Calculated properties

14H-carborundum in P3m1, trigonal by r²SCAN shifted to the HSE06 gap -> lowest photon energy with direct absorption coefficient α_dir ≥ 1 μm⁻¹ 4.41 eV, calculated E_onset − E_g 1.72 eV, lowest photon energy with direct absorption coefficient α_dir ≥ 10 μm⁻¹ 5.66 eV, coefficient of direct absorption for 589 nm light 0.00 per μm, ideal PCE at 0.5 μm absorber thickness (direct transitions only) 0.0 %